Simulation summary

[rev-vdW-DF2] PbCdSe2 (P63mc): hole effective mass (harmonic mean over directions) = 1.236 m_e